Computed values

aqueous hydrolysis intermediate for In-As bond scission in the InAs model cluster In(OH)2(H2O)-AsH2 by H2O, 1 further explicit water, in pure water, hydrolysis; at this point: with the bond whole and no new group other than water on the metal
functional: ωB97M-V/SMD//B3LYP-D4
Wiberg bond index of the In–As bond to the leaving group: 0.46
IAO partial charge of the central In: 1.48 e
IAO atomic charge on the departing As atom: 0.28 e

first transition state in the aqueous oxidation of the In-As bond of In(OH)2(H2O)-AsH2 (a cluster model of InAs) by H2O2 with H3O⁺, 3 further explicit waters, etchant at 1 mol/L, its parts already together, multistep oxidation; at this point: As-O forms and O-O breaks
functional: ωB97M-V/SMD//B3LYP-D4
remark: probably too high, as this functional overestimates saddles with a long O-O bond
Wiberg bond index of the In–As bond to the leaving group: 0.84
IAO partial charge of the central In: 1.33 e
IAO atomic charge on the departing As atom: 0.04 e